1. InGaZnO₄ with an amorphous structure, O atom (bonded to 1 In, 1 Ga and 2 Zn; 3.52 Å from the defect) at an O vacancy (charge 0; the missing O was bonded to 2 In and 1 Zn; nearest metals Zn at 1.7 Å, In at 1.8 Å, In at 2.2 Å, Zn at 2.7 Å and Zn at 3.1 Å): LAK on r2SCAN geometries (remark: such values missed their lab check; a learned potential made the glass) oxygen-17 quadrupolar coupling C_Q -2.63 MHz